formula & space group & observed & functional & bulk modulus [GPa] \\
\hline
HfIr$_3$Mg$_2$ & Cmmm, No. 65 & - & DFT (r2SCAN) & 181 \\
Ca$_2$Cu$_4$MgSi$_3$ & P-4m2, No. 115 & - & DFT (r2SCAN) & 87 \\
AlBaFSi & P4/nmm, No. 129 & - & DFT (r2SCAN) & 55 \\
As$_2$S$_3$ & R-3m, No. 166 & As2S3 (amorphous): bulk modulus 13 GPa (adiabatic) & r2SCAN+rVV10 & 42 \\
Sc2Hf2Zr5 & C2/m & - & DFT (r2SCAN) & 82 \\
Au$_4$In$_2$La & I4/mmm, No. 139 & - & DFT (r2SCAN) & 103 \\
Al$_9$GdNi$_3$ & R32, No. 155 & - & DFT (r2SCAN) & 113 \\
CrPtRh$_4$ & Pmmm, No. 47 & - & DFT (r2SCAN) & 248 \\
MgPt2Au & P4/mmm & - & DFT (r2SCAN) & 176 \\
Ni$_6$SbTe$_2$ & I4mm, No. 107 & - & DFT (r2SCAN) & 120 \\
Ca$_2$CuPt$_2$ & Immm, No. 71 & - & DFT (r2SCAN) & 92 \\
C$_3$Ti$_5$Zn$_2$ & R-3m, No. 166 & - & DFT (r2SCAN) & 145 \\
BaCaF4 & I41/amd & - & DFT (r2SCAN) & 72 \\
MnO2 & I4/m & MnO2 (pyrolusite, P42/mnm): bulk modulus 260 GPa (isothermal) & r2SCAN+U & 139 \\
PtS$_8$Sn$_3$ & R-3m, No. 166 & - & r2SCAN+rVV10 & 37 \\
AsBiLa$_4$S$_2$ & P2/m, No. 10 & - & r2SCAN+rVV10 & 72 \\
RhV$_3$ & Pm-3n, No. 223 & - & DFT (r2SCAN) & 234 \\
AuNi$_3$Zn$_2$ & P4/mmm, No. 123 & - & DFT (r2SCAN) & 176 \\
rock-salt SeY & - & bulk modulus 82 GPa & DFT (r2SCAN) & 85 \\
Ba$_2$F$_2$Se$_3$Sn & Pnma, No. 62 & - & r2SCAN+rVV10 & 43 \\
Mn2VGe & Fm-3m & - & DFT (r2SCAN) & 109 \\
AgMg$_5$ & Cm, No. 8 & - & DFT (r2SCAN) & 46 \\
LiBiPd2O4 & P4/nmm & - & DFT (r2SCAN) & 84 \\
Bi$_2$La$_4$Te & I-42d, No. 122 & - & r2SCAN+rVV10 & 57 \\